Simulation summary

r2SCAN+rVV10 with HSE06 band edges run on Ca3SiO(110)/ZnO(0001)A finished: valence band lineup (Ca3SiO measured from ZnO) = 2.65 eV, conduction band lineup (Ca3SiO measured from ZnO) = 0.678 eV
r2SCAN+rVV10 run on bilayer NbOsS4 (remark: this method failed a lab check: work of separation) finished: separation work = 0.369 J m⁻²
r2SCAN+rVV10 run on Ibam SiSe2(110) on P63/mmc MgMoN2(10-12) finished: interface separation energy = 0.296 J m⁻², shortest distance across the interface = 2.77 Å, potential step due to the interface dipole = -0.591 eV
r2SCAN+rVV10 run on hexagonal BN(0001) with a LiCoO2(0001) overlayer finished: interface separation energy = 0.405 J m⁻², shortest distance across the interface = 2.42 Å, potential step due to the interface dipole = -0.0560 eV